{"formula": "alpha-quartz SiO2", "sg": "P3221", "case": "C on O's site next to interstitial K", "xc": "DFT-HSE06", "remark": "C_O–K_i(+2) may not be converged", "(1+/2+) level relative to the valence band maximum [eV]": 1.67, "(1+/2+) level's depth below the conduction band minimum [eV]": 6.11}